formula	symmetry	case	method	calculated electronic band gap [eV]
NaTa3O8	Pmmn	+2.4% uniaxial strain along [010], other dimensions held	PBEsol	3.1